interstitial Cu at the Σ5 (310)[001] symmetric tilt grain boundary in rock-salt TiN, solute coverage of one atom per 0.57 nm² / r²SCAN (remark: not checked against measurements) / segregation energy for the energetically preferred site, interstitial solute in bulk TiN as reference (negative = stable segregation): -5.65 eV